DFT results

Within SOGGA, As1 Mg2 P1 Sr1 [#156] (superlattice period 1 + 1) is found to have a mean high-frequency relative permittivity of 8.672 and a direction-averaged n(0) of 2.945.
Ca1 Cl6 Li2 Mg1 [#146] was studied in EV93, where its mean high-frequency relative permittivity equals 2.744, its direction-averaged n(0) equals 1.656 and its signed birefringence (n_ε − n_ω) equals 0.001.